Calculated properties

crystal	symmetry	theory	heat of formation [eV per atom]
BiFTe	P3m1	r2SCAN+rVV10	-1.24